First-principles data

A Zn atom (neighbours O at 1.90, 1.98 and 2.06 Å; H at 1.62 Å; nearest metal Zn at 2.77 Å; 1.62 Å from the defect) at an O vacancy holding two H (charge 0; as two H on metals; the missing O was bonded to 2 In and 2 Zn; nearest metals In at 1.9 Å, In at 2.2 Å, Zn at 2.3 Å, Zn at 2.3 Å and Ga at 3.4 Å) in low-density amorphous structure of InGaZnO4 at 5.24 grams per cubic centimetre was studied in LAK ΔSCF on r2SCAN geometries (remark: not checked against measurements; a learned potential made the glass), where its Zn 2p chemical shift in binding energy, referenced to the average of all Zn sites in the defect-free film equals -0.12 eV.